Calculated properties

Task: estimate the ωB97M-V/C-PCM//B3LYP-D4 result for the reaction of HCl with WO2(OH)–OWO2OH (model compound for WO3) that cleaves the W–O linkage in aqueous solution (3 additional explicit water molecules, 1 M preassociated etchant, incoming ligand binds to the metal first) (remark: this method missed its lab check; includes the metal's uptake of water; the metal may hold too few waters; forms with a further bridge, which can be much lower, were left out).
Answer: Gibbs free energy of the reactant complex relative to the separated reactants at 25 °C -24.8 kJ/mol, ΔG‡(TS1) vs. separated reactants (W–Cl formation, 25 °C) -51.7 kJ/mol, free energy of intermediate 1 (bond not yet cleaved, new ligand other than water bound to the metal) at 25 °C with respect to the separated reactants -61.5 kJ/mol, relative free energy of the second transition structure (H transfer) at 25 °C, with the sum of the isolated reactants set to zero -23.7 kJ/mol, ΔG of the second intermediate vs. separated reactants (bond intact, new ligand other than H2O on the metal, 25 °C) -42.8 kJ/mol and ΔG of the product complex vs. separated reactants (25 °C) -0.6 kJ/mol

Q: What does ωB97M-V/C-PCM//B3LYP-D4 give for Si–O bond cleavage in Si(OSiH3)3-OH (SiO2 cluster model) by HF with H3PO4 in aqueous solution (1 M pre-complexed etchant, +3 explicit H2O, associative route) (remark: this method missed its lab check)?
A: The Gibbs free energy of the reactant complex relative to the separated reactants at 25 °C is 24.4 kJ/mol, the activation free energy ΔG‡ from the isolated reactants to TS1 at 25 °C (H transfer with formation of the Si-F bond) is 64.4 kJ/mol, the Gibbs energy change from the separated reactants to the first intermediate (adduct) at 25 °C is 59.2 kJ/mol, the free energy of intermediate 2 (an adduct) with respect to the isolated reactants at 25 °C is 44.3 kJ/mol, the Gibbs energy ΔG at 25 °C of the third intermediate (an adduct) referenced to infinitely separated reactants is 39.6 kJ/mol and the fourth transition-state free energy with respect to infinitely separated reactants (silicon–oxygen bond cleavage, 25 °C) is 41.5 kJ/mol.

Task: estimate the LC-ωPBE-D3(BJ)/SMD//B3LYP-D4 result for aqueous-phase Si–H bond breaking induced by F⁻ in the Si(SiH3)2(OH)–H cluster representing Si (microsolvated by 3 extra waters, 1 mol/L etchant, associative route) (remark: this method missed its lab check).
Answer: Gibbs free energy of the reactant complex relative to the separated reactants at 25 °C 24.3 kJ/mol, ΔG‡(TS1) vs. separated reactants (Si–F formation, 25 °C) 52.1 kJ/mol, relative Gibbs energy of the intermediate adduct (25 °C, separated reactants taken as zero) 40.3 kJ/mol, TS2 free energy referenced to the infinitely separated reactants (Si–H bond rupture and 2-fold H transfer, 25 °C) 91.6 kJ/mol and ΔG of the product complex vs. separated reactants (25 °C) -26.8 kJ/mol

Task: estimate the r²SCAN-D4/SMD//B3LYP-D4 result for Si–N bond rupture upon H3PO4 attack on the silicon nitride model compound Si(NH2)2F-NH2 in aqueous media (microsolvated by 3 extra waters, 1 mol/L etchant, associative route) (remark: this method missed its lab check).
Answer: Gibbs free energy of the reactant complex relative to the separated reactants at 25 °C -5.9 kJ/mol, ΔG‡(TS1) vs. separated reactants (Si–O formation, 25 °C) 2.6 kJ/mol, Gibbs energy change from the separated reactants to the first intermediate (adduct) at 25 °C -45.5 kJ/mol, relative free energy of the second transition structure (H transfer) at 25 °C, with the sum of the isolated reactants set to zero -44.5 kJ/mol, free energy of intermediate 2 (an adduct) with respect to the isolated reactants at 25 °C -79.5 kJ/mol and relative Gibbs energy of the third transition state (Si-O bond formation, 25 °C, separated reactants = 0) -39.8 kJ/mol

Task: estimate the ωB97M-V/C-PCM//B3LYP-D4 result for the Si–H bond-breaking reaction between the F⁻ anion and Si(OH)F2-H with water as solvent (microsolvated by 3 extra waters, 1 mol/L etchant, associative route) (remark: this method missed its lab check).
Answer: Gibbs free energy of the reactant complex relative to the separated reactants at 25 °C 11.6 kJ/mol, relative Gibbs energy of the intermediate adduct (25 °C, separated reactants taken as zero) -19.6 kJ/mol, Gibbs energy of the second transition state relative to the separated reactants (Si-O forms, Si-H breaks and 3 H transfers, 25 °C) 87.3 kJ/mol and ΔG of the product complex vs. separated reactants (25 °C) -111.0 kJ/mol

Q: What does PBE0-D3(BJ)/SMD//B3LYP-D4 give for the aqueous cleavage of the Si-O bond of Si(OH)2-O in the ring Si(OH)2O(Si(OH)2O) (a cluster model of strained SiO2) by H3PO4 (microsolvated by 3 extra waters, 1 mol/L etchant, associative route) (remark: this method missed its lab check)?
A: The Gibbs free energy of the reactant complex relative to the separated reactants at 25 °C is 5.1 kJ/mol, the Gibbs energy change from the separated reactants to the first intermediate (adduct) at 25 °C is -4.8 kJ/mol, the relative free energy of the second transition structure (H transfer) at 25 °C, with the sum of the isolated reactants set to zero is -0.7 kJ/mol, the free energy of intermediate 2 (an adduct) with respect to the isolated reactants at 25 °C is 3.5 kJ/mol, the TS3 free energy relative to infinitely separated reactants (Si–O scission with 3 H transfers, T = 25 °C) is 7.5 kJ/mol and the ΔG of the product complex vs. separated reactants (25 °C) is -74.4 kJ/mol.

Task: estimate the LC-ωPBE-D3(BJ)/SMD//B3LYP-D4 result for the aqueous cleavage of the Si-N bond of Si(NHSiH3)2F-NHSiH3 (a cluster model of silicon nitride) by water (helped by HF) (3 further explicit waters, etchant at 1 mol/L, associative path) (remark: this method missed its lab check).
Answer: Gibbs free energy of the reactant complex relative to the separated reactants at 25 °C 30.1 kJ/mol, ΔG‡(TS1) vs. separated reactants (Si–O formation, 25 °C) 58.2 kJ/mol, Gibbs energy change from the separated reactants to the first intermediate (adduct) at 25 °C 46.3 kJ/mol, Gibbs energy ΔG at 25 °C of transition state 2 (2 hydrogen transfers) referenced to infinitely separated reactants 56.3 kJ/mol, free energy of intermediate 2 (an adduct) with respect to the isolated reactants at 25 °C 21.3 kJ/mol and Gibbs energy ΔG at 25 °C of the third intermediate (an adduct) referenced to infinitely separated reactants 24.2 kJ/mol

Task: estimate the DLPNO-CCSD(T)/CBS//B3LYP-D4 plus ωB97M-V/SMD solvation result for aqueous-phase Si–N bond scission by F⁻/NH4⁺ in the SiN_x model cluster Si(NH2)3-NH2 (1 M pre-complexed etchant, +3 explicit H2O, associative route) (remark: this method missed its lab check).
Answer: Gibbs free energy of the reactant complex relative to the separated reactants at 25 °C 22.5 kJ/mol, ΔG‡(TS1) vs. separated reactants (Si–F formation, 25 °C) 42.5 kJ/mol, Gibbs energy change from the separated reactants to the first intermediate (adduct) at 25 °C -14.4 kJ/mol, free energy of intermediate 2 (an adduct) with respect to the isolated reactants at 25 °C -13.4 kJ/mol, ΔG of TS2 vs. separated reactants (Si–N cleavage, 25 °C) 1.5 kJ/mol and ΔG of the product complex vs. separated reactants (25 °C) -53.8 kJ/mol

Q: What does PBE0-D3(BJ)/SMD//B3LYP-D4 give for the Ti-O bond-breaking reaction in aqueous etching of Ti silicate by the F⁻ ion (cluster model Ti(OH)3-OSi(OH)3) (pathway with the entering group first bound to the metal, at 1 M etchant with 3 more explicit waters) (remark: this method missed its lab check; includes the metal's uptake of water; the metal may hold too few waters; forms with a further bridge, which can be much lower, were left out)?
A: The Gibbs free energy of the reactant complex relative to the separated reactants at 25 °C is -9.6 kJ/mol, the ΔG‡(TS1) vs. separated reactants (Ti–F formation, 25 °C) is 9.0 kJ/mol, the free energy of intermediate 1 (bond not yet cleaved, new ligand other than water bound to the metal) at 25 °C with respect to the separated reactants is -31.4 kJ/mol, the Gibbs energy ΔG at 25 °C of transition state 2 (2 hydrogen transfers) referenced to infinitely separated reactants is 15.1 kJ/mol, the ΔG of the second intermediate vs. separated reactants (bond intact, new ligand other than H2O on the metal, 25 °C) is 3.1 kJ/mol and the Gibbs energy ΔG of the Ti–O bond-breaking transition state TS3 at 25 °C referenced to infinitely separated reactants is 8.4 kJ/mol.

Task: estimate the r²SCAN-D4/SMD//B3LYP-D4 result for the cleavage of the Si–H bond in the Si(OSiH3)3–H cluster model of native silicon oxide by HF2⁻ in aqueous solution (microsolvated by 3 extra waters, 1 mol/L etchant, associative route) (remark: this method missed its lab check).
Answer: Gibbs free energy of the reactant complex relative to the separated reactants at 25 °C 34.5 kJ/mol, Gibbs energy of the first transition state relative to the separated reactants (Si-F forms and Si-O forms, 25 °C) 79.5 kJ/mol, Gibbs energy change from the separated reactants to the first intermediate (adduct) at 25 °C 64.4 kJ/mol, free energy of intermediate 2 (an adduct) with respect to the isolated reactants at 25 °C 31.1 kJ/mol, Gibbs energy of the third transition state relative to the separated reactants (Si-H breaks and H transfer, 25 °C) 62.1 kJ/mol and ΔG of the product complex vs. separated reactants (25 °C) -87.1 kJ/mol

Task: estimate the LC-ωPBE-D3(BJ)/SMD//B3LYP-D4 result for the scission of the Si-N bond of Si(NH2)3-NHSiH3 (a Si3N4 model cluster) by H2PO4⁻ in aqueous solution (microsolvated by 3 extra waters, 1 mol/L etchant, associative route) (remark: this method missed its lab check).
Answer: Gibbs free energy of the reactant complex relative to the separated reactants at 25 °C 5.3 kJ/mol, ΔG‡(TS1) vs. separated reactants (Si–O formation, 25 °C) 24.2 kJ/mol, Gibbs energy change from the separated reactants to the first intermediate (adduct) at 25 °C -25.1 kJ/mol, relative free energy of the second transition structure (H transfer) at 25 °C, with the sum of the isolated reactants set to zero -18.4 kJ/mol, free energy of intermediate 2 (an adduct) with respect to the isolated reactants at 25 °C -21.9 kJ/mol and Gibbs energy ΔG of the Si–N bond-breaking transition state TS3 at 25 °C referenced to infinitely separated reactants 1.6 kJ/mol

Q: What does r²SCAN-D4/SMD//B3LYP-D4 give for ethylenediamine-assisted hydrolysis of the Si–O bond in the low-k organosilicate cluster model Si(OSiH3)2(CH3)–OSiH3 in aqueous solution (microsolvated by 3 extra waters, 1 mol/L etchant, associative route) (remark: this method missed its lab check)?
A: The Gibbs free energy of the reactant complex relative to the separated reactants at 25 °C is 28.9 kJ/mol, the activation free energy ΔG‡ from the isolated reactants to TS1 at 25 °C (H transfer with formation of the Si-O bond) is 55.1 kJ/mol, the relative Gibbs energy of the intermediate adduct (25 °C, separated reactants taken as zero) is 38.5 kJ/mol, the ΔG of TS2 vs. separated reactants (Si–O cleavage, 25 °C) is 49.6 kJ/mol and the ΔG of the product complex vs. separated reactants (25 °C) is 8.1 kJ/mol.